First-principles data

Task: estimate the GW (G0W0 from PBE) result for rock-salt VC in Fm-3m, No. 225 (+2.25% shear strain between [110] and [001]).
Answer: computed energy gap 0.00 eV
In the lab, unstrained VC (NaCl type, Fm-3m) shows a band gap of 0 eV (a metal, no gap).

Q: What does DSH give for the tantalum ruthenium phosphide TaRuP in F-43m, No. 216 (on the lattice of TaRuAs)?
A: The computed min. direct gap is 1.569 eV.

Q: What does GGA-PBEsol give for chalcopyrite AgGaSe2 in I-42d, No. 122 (+1.6% uniaxial strain along [110])?
A: The ΔE vs. the undeformed cell is 1.084 meV per atom and the axial stress under uniaxial loading (tensile positive) is 0.892 GPa.

Task: estimate the GGA-PBEsol result for Ti3Nb2Cu in P4/mmm.
Answer: incompressibility 140 GPa

Q: What does r²SCAN+rVV10 give for Sn2CuIn in P4/mmm?
A: The computed energy gap is 0.00 eV.

Q: What does HSE give for the potassium silver fluoride KAgF2 in P6_3/mmc, No. 194 (-3% biaxial strain in the (11-20) plane)?
A: The computed energy gap is 3.57 eV.

Q: What does DFT-LDA give for NbRhCo2 in P4/mmm?
A: The elastic tensor component C13 is 203.2 GPa, the elastic tensor component C33 is 430.6 GPa, the elastic tensor component C44 is 197.0 GPa, the Poisson's ratio (Voigt–Reuss–Hill average) is 0.269, the polycrystalline longitudinal sound velocity is 6.800 km/s and the transverse sound velocity vt of the polycrystalline aggregate is 3.822 km/s.

Task: estimate the GGA-PBEsol result for the cesium cadmium phosphide CsCdP in P-6m2, No. 187.
Answer: computed energy gap 0.28 eV